First-principles data

Crystal	Symmetry	Case	Theory	Result	experiment
wurtzite HgSe	-	-	r²SCAN+rVV10	bulk modulus 52 GPa	HgSe (zincblende, F-43m): bulk modulus 50 GPa
In4SbAs3	P3m1	-	PBE0	calculated band gap 0.59 eV	-
antiperovskite Y3InC	-	+2.4% equibiaxial strain in (110)	DFT (r2SCAN)	volume 24.7 Å³ per atom	-
Cs2Ge2Cl3Br3	Cm	+2.4% biaxial strain in the (001) plane, other dimensions held	SevenNet-0 (machine-learned potential)	energy relative to the unstrained cell 2.195 meV/atom; mean in-plane stress, positive in tension 0.376 GPa	-